{"formula": "V6CrOs3Ru2", "sg": "Immm", "xc": "LDA", "remark": "doubtful: it includes the strain energy of another functional's geometry", "enthalpy of formation [eV/atom]": -0.3}
{"formula": "(11-20) Ni3 Pd1 Pt2 surface", "sg": "P3m1", "case": "8.0 Å slab", "xc": "GGA-PBEsol", "⟨dNN⟩ [Å]": 2.454, "geometric slab thickness excluding atomic radii [Å]": 6.717, "closest atom–atom distance [Å]": 2.320}
{"formula": "Ag6Cu", "sg": "R-3", "xc": "GGA-PBEsol", "theoretical VBM–CBM gap [eV]": 0.0}
{"formula": "Ag1 Pd4 Ti3", "sg": "Pmma", "case": "Li_Pd defect (site 2 of 2), 1/16 substitution", "xc": "r²SCAN", "substitution energy E_sub [eV]": 1.2}
{"formula": "P2 S5", "sg": "C2/c", "case": "Ge_P defect, 1/8 substitution", "xc": "r²SCAN+D3(BJ)", "total spin moment per cell [μB]": 1, "largest on-site spin moment [μB]": 0.365}
{"formula": "C8 Nb1 Ta4 V3", "sg": "Pmm2", "case": "Vac_Ta× defect (site 1 of 3), 32-site supercell, all Δμ = 0 relative to the elemental phases", "xc": "PET-MAD-S 1.6 (machine-learned potential)", "formation energy [eV]": 4.4}
{"formula": "BaI4", "sg": "P-1", "xc": "HISS", "theoretical VBM–CBM gap [eV]": 2.6}
{"formula": "Cu6 Ni1", "sg": "C2/m", "xc": "MACE-MPA-0 (machine-learned potential)", "bulk modulus B [GPa]": 138}
{"formula": "Sr2GeAs2", "sg": "P21/c", "xc": "r²SCAN", "average volume per atom [Å³/atom]": 28}
{"formula": "Al2 Ru1", "sg": "I4/mmm", "case": "Rh_Al defect, 1/18 substitution", "xc": "GGA-PBEsol", "substitution energy E_sub [eV]": 0.6}
{"formula": "Ag4 Cu3 Ni2", "sg": "C2/m", "xc": "PET-OMat-S (machine-learned potential)", "average volume per atom [Å³/atom]": 14}
{"formula": "Fe3 La2", "sg": "P-3m1", "xc": "r²SCAN", "electronic DOS in a window of about ±0.2 eV centered on the Fermi energy [states/eV per atom]": 0.849, "spin polarisation in the vicinity of the Fermi level [%]": -26.42, "largest on-site spin moment [μB]": 2.195}
{"formula": "Pd5CuSe8", "sg": "I-4m2", "case": "neutral C interstitial, 28-atom cell", "xc": "AM05", "electronic DOS in a window of about ±0.4 eV centered on the Fermi energy [states/eV per atom]": 0.487}
{"formula": "Mg6 Sn2 Sr1", "sg": "P4/mmm", "case": "V_Sr× defect, supercell of 36 atoms", "xc": "GGA-PBEsol", "electronic DOS in a window of about ±0.4 eV centered on the Fermi energy [states/eV per atom]": 0.363}
{"formula": "monoclinic Y2O3", "sg": "C2/m", "case": "Cd substituting for Y (site 1 of 3), 1 in 18", "xc": "r²SCAN", "theoretical largest gap near EF [eV]": 4.492, "theoretical E_gap (HOMO-LUMO) [eV]": 0.000, "expt.": "undoped Y2O3 (Ia-3): band gap 5.6 eV (approximate)"}
{"formula": "(110) In5 Sc4 Ti1 surface", "sg": "P4/mmm", "case": "4.4 Å slab", "xc": "HISS", "E_vac − EF [eV]": 3.7}